Simulation summary

| formula | symmetry | system | functional | remark | result |
|---|---|---|---|---|---|
| monoclinic zirconia | P2_1/c, #14 | substitutional Au impurity at the Zr site, charge -2, spin 1/2, about C1 symmetry, nucleus: Zr with 7 O at 2.00 to 2.28 Å, 3.67 Å from the atom with the most spin | r2SCAN on HSE06 geometries | not checked against measurements; the sign means little, as η is near 1 | CQ(⁹¹Zr) -23.7 MHz |
| ordered Hf0.5Zr0.5O2 | Pc, #7 | complex of a substitutional Sr impurity at the Hf site and a vacant O site, polar orthorhombic phase, Hf and Zr in alternate (001) planes, charge -1, spin 1/2, on the O site with 2 Hf and 1 Zr at a mean 2.11 Å, about C1 symmetry, nucleus: Zr with 7 O at 2.04 to 2.27 Å, 3.53 Å from the atom with the most spin | PBEsol on HSE06 geometries | - | CQ(⁹¹Zr) 21.6 MHz; site spin magnetisation (Voronoi-cell integration) 0.011 electrons |